α-cristobalite SiO2 (101) with silanol number αOH = 4.9 nm⁻² (single silanols), C atom (in C12H14O3Y; bonded to H, O, 2 C and Y) of the adsorbed product of the step O-Y(MeCp)2* + O3 → O-Y(MeCp)(MeCpO3)* (earlier: Y(MeCp)3 binds at O-H and loses MeCp as MeCpH), adsorption density 0.61 nm⁻² by r²SCAN ΔSCF on r²SCAN+rVV10 geometries (remark: not checked against measurements; the product may have lower forms) → core-level C 1s binding-energy shift (relative to C bonded to H, 2 C and Y in gaseous Y(MeCp)3, C-C 1.41 Å, C-Y 2.72 Å) 2.28 eV, initial-state part of the C 1s shift (relative to C bonded to H, 2 C and Y in gaseous Y(MeCp)3, C-C 1.41 Å, C-Y 2.72 Å) 2.46 eV, final-state (screening) part of the C 1s shift (relative to C bonded to H, 2 C and Y in gaseous Y(MeCp)3, C-C 1.41 Å, C-Y 2.72 Å) -0.18 eV